| formula | space group | system | theory | computed electronic band gap [eV] |
|---|---|---|---|---|
| tetragonal Co1 Ge1 Ir1 | #129 | - | DFT (PBEsol) | 0.0 |
| monoclinic In2 S1 Se2 Te1 | #8 | 1 + 1 superlattice | sX-LDA | 0.5 |